At the PET-OMat-S (machine-learned potential) level, AuNiO2 (space group P-4m2) shows a V/N of 12.9 Å³/atom.